| formula | space group | method | result |
|---|---|---|---|
| monoclinic Tl₂PrScTe₄ | No. 10 | r2SCAN+rVV10 | hole mass (at 2° from the normal to the ab plane) 0.15 m_e; hole mass (across that direction) 0.25 m_e |
| monoclinic RbBiIF₃ | No. 12 | r²SCAN | hole mass (along b) 0.37 m_e; hole mass (along a) 2.4 m_e |
| monoclinic ScSe₂ | No. 12 | r²SCAN | hole mass (along b) 0.23 m_e; hole mass (at 24° from the normal to the ab plane) 0.44 m_e; hole mass (at 24° from a) 2.8 m_e |
| monoclinic K₂PuI₄Cl₂ | No. 12 | r2SCAN+rVV10 | hole mass (along b) 0.60 m_e; hole mass (at 5° from c) 1.1 m_e; hole mass (at 5° from the normal to the bc plane) 6.8 m_e |
| tetragonal CuNiFeF₆ | No. 102 | r2SCAN+U | hole mass (in the ab plane) 12 m_e; hole mass (along c) 8.2 m_e |
| orthorhombic CoCrO₄ | No. 63 | r2SCAN+U | hole mass (along b) 1.9 m_e; hole mass (along a) 1.9 m_e; hole mass (along c) 3.6 m_e |
| rhombohedral Rb₂Pd₃PtO₆ | No. 166 | r²SCAN | hole mass (in the ab plane) 1.4 m_e |
| orthorhombic SrGa₂O₄ | No. 40 | r²SCAN | hole mass (along a) 1.1 m_e; hole mass (along b) 1.7 m_e; hole mass (along c) 5.1 m_e |
| triclinic Sr₂TiTaO₆ | No. 2 | r2SCAN+U | hole mass (at 7° from the normal to the ac plane) 1.9 m_e; hole mass (at 9° from [10−1]) 2.4 m_e; hole mass (at 5° from [101]) 31 m_e |
| V2Se3 | P1 | r²SCAN | hole mass (at 21° from the normal to the ab plane) 3.2 m_e; hole mass (at 22° from the normal to the bc plane) 5.3 m_e; hole mass (at 19° from [1−11]) 7.2 m_e |
| monoclinic TlTaSBr₄ | No. 5 | r2SCAN+rVV10 | hole mass (along b) 1.4 m_e; hole mass (at 13° from a) 2.0 m_e; hole mass (at 13° from the normal to the ab plane) 3.8 m_e |
| orthorhombic Li₂Te₂O₅ | - | r²SCAN | hole mass (along c) 3.2 m_e; hole mass (along a) 3.4 m_e; hole mass (along b) 23 m_e |